LDA predicts that rock-salt ZnO [Fm-3m] has an energy difference ΔE with respect to the wurtzite phase of 113.0 meV atom⁻¹.

revPBE gives GeSn [P6₃/mmc, hexagonal] (remark: doubtful: it includes the strain energy of another functional's geometry) an energy difference ΔE with respect to the wurtzite phase of 174.4 meV atom⁻¹.

PBE gives zinc-blende GaN [F-43m] an energy difference ΔE with respect to the wurtzite phase of 5.13 meV atom⁻¹.

PET-MAD-S 1.6 (machine-learned potential) predicts that zinc-blende copper monochloride [F4̄3m, cubic] (initial structure: zinc blende) has an energy difference ΔE with respect to the wurtzite phase of 2.86 meV atom⁻¹.

LDA predicts that zinc-blende gallium monophosphide has an energy difference ΔE with respect to the wurtzite phase of -8.98 meV atom⁻¹.

LDA (VWN) gives B1 cadmium monosulfide (remark: doubtful: it includes the strain energy of another functional's geometry) an energy difference ΔE with respect to the wurtzite phase of 71.62 meV atom⁻¹.

LDA gives zinc-blende gallium(III) antimonide an energy difference ΔE with respect to the wurtzite phase of -11.69 meV atom⁻¹.

LDA (VWN) predicts that rock-salt aluminum monophosphide [Fm3̄m, cubic] (remark: doubtful: it includes the strain energy of another functional's geometry) has an energy difference ΔE with respect to the wurtzite phase of 214.2 meV atom⁻¹.

rSCAN gives layered hexagonal aluminium nitride an energy difference ΔE with respect to the wurtzite phase of 116.8 meV atom⁻¹.

WC gives B1 indium monoantimonide (remark: doubtful: it includes the strain energy of another functional's geometry) an energy difference ΔE with respect to the wurtzite phase of 67.35 meV atom⁻¹.

MS2 predicts that zinc-blende InP [F-43m] has an energy difference ΔE with respect to the wurtzite phase of -5.31 meV atom⁻¹.

PBEsol predicts that MgO (magnesium monoxide) [P6₃/mmc, hexagonal] has an energy difference ΔE with respect to the wurtzite phase of 442.9 meV atom⁻¹.

SevenNet-0 (machine-learned potential) gives AlSb [F-43m] an energy difference ΔE with respect to the wurtzite phase of -0.28 meV atom⁻¹.